{"formula": "P in place of one Rh atom in the top plane of the Rh(110) surface", "xc": "rev-vdW-DF2", "remark": "this method missed its lab check on pure metals", "substitution energy E_sub with PH₃ gas minus 3/2 H₂ as the P reservoir and solid Rh as the Rh reservoir [eV]": -2.50, "segregation energy relative to the equivalent site 5.2 Å below the surface (negative if this site is favored) [eV]": -1.92}
{"formula": "In-doped Ir(111) (one substitutional dopant, site 2.2 Å below the surface)", "xc": "rev-vdW-DF2", "remark": "this method missed its lab check on pure metals", "substitution energy E_sub with InH₃ gas minus 3/2 H₂ as the In reservoir and solid Ir as the Ir reservoir [eV]": -1.55, "segregation energy relative to the equivalent site 4.4 Å below the surface (negative if this site is favored) [eV]": -0.26}
{"formula": "Mo in place of one Rh atom 2.3 Å below the Al/Rh-terminated RhAl(110) surface", "xc": "BEEF-vdW on rescaled rev-vdW-DF2 geometries", "remark": "the same calculation in rev-vdW-DF2 missed its lab check on pure metals", "Mo_Rh defect formation energy with chemical potentials from solid Mo and solid Rh [eV]": 2.83, "segregation energy relative to the equivalent site 4.3 Å below the surface (negative if this site is favored) [eV]": 0.29}
{"formula": "substitutional C on one Si site 5.6 Å below the Si-terminated ZrSi₂(021) surface", "case": "axes c < a < b", "xc": "rev-vdW-DF2", "remark": "this method missed its lab check on pure metals", "formation energy of substitutional C at the Si site with respect to CH₄(g) − 2 H₂(g) and Si(s) [eV]": 2.93}
{"formula": "W in place of one Co atom 0.9 Å below the Co/Si-terminated CoSi(100) surface", "xc": "BEEF-vdW on rescaled rev-vdW-DF2 geometries", "remark": "the same calculation in rev-vdW-DF2 missed its lab check on pure metals; the clean slab may be magnetic", "substitution energy of W for Co relative to solid W and ferromagnetic bulk Co [eV]": 1.56}
{"formula": "Mo in place of one Ru atom 3.9 Å below the stepped Ru(10-15) surface", "xc": "BEEF-vdW on rescaled rev-vdW-DF2 geometries", "remark": "the same calculation in rev-vdW-DF2 missed its lab check on pure metals", "Mo_Ru defect formation energy with chemical potentials from solid Mo and solid Ru [eV]": -0.35}
{"formula": "one Ge atom filling a single Si vacancy 5.0 Å beneath the Ni/Si-terminated (010) facet of NiSi", "case": "unit cell with b < a < c", "xc": "BEEF-vdW on rescaled rev-vdW-DF2 geometries", "remark": "the same calculation in rev-vdW-DF2 missed its lab check on pure metals", "Ge_Si defect formation energy with chemical potentials from solid Ge and solid Si [eV]": 0.53}
{"formula": "Si-terminated TaSi₂(101̄2) with one Ta atom 3.3 Å below the surface replaced by F", "case": "off-site relaxation of F", "xc": "BEEF-vdW on rescaled rev-vdW-DF2 geometries", "remark": "the same calculation in rev-vdW-DF2 missed its lab check on pure metals; a host atom moved far off its site; metastable, as the impurity lies lower away from the site", "E_sub (F from HF(g) − ½H₂(g), Ta to Ta(s)) [eV]": 4.29, "segregation energy relative to the equivalent site 4.2 Å below the surface (negative if this site is favored) [eV]": -0.25}
{"formula": "substitutional aluminum on an ruthenium site in a-Ru₅₀Zr₅₀", "case": "average over sites", "xc": "RPBE on r2SCAN geometries", "remark": "not checked against measurements; a learned potential made the glass", "site-substitution energy against elemental bulk Al and Ru [eV]": -0.44}
{"formula": "one Br atom filling a single Co vacancy 0.2 Å beneath the Al/Co-terminated (110) facet of CoAl", "case": "off-site relaxation of Br", "xc": "RPBE on rescaled rev-vdW-DF2 geometries", "remark": "the same calculation in rev-vdW-DF2 missed its lab check on pure metals", "substitution energy with Br referenced to HBr(g) − ½ H₂(g) and Co to ferromagnetic bulk Co [eV]": -0.78, "segregation energy relative to the equivalent site 4.1 Å below the surface (negative if this site is favored) [eV]": -6.74}
{"formula": "substitutional Mg at a lattice site 2.3 Å below the stepped Mo(321) surface", "xc": "rev-vdW-DF2", "remark": "this method missed its lab check on pure metals", "Mg_Mo defect formation energy with chemical potentials from solid Mg and solid Mo [eV]": 0.87, "segregation energy relative to the equivalent site 4.0 Å below the surface (negative if this site is favored) [eV]": 0.09}
{"formula": "Ni in place of one Rh atom 0.8 Å below the Si-terminated MnP-type RhSi(011) surface", "case": "axes b < a < c", "xc": "RPBE on rescaled rev-vdW-DF2 geometries", "remark": "the same calculation in rev-vdW-DF2 missed its lab check on pure metals", "energy change on replacing one Rh with Ni (solid Rh and ferromagnetic solid Ni reservoirs) [eV]": 0.55, "segregation energy relative to the equivalent site 3.3 Å below the surface (negative if this site is favored) [eV]": -0.08}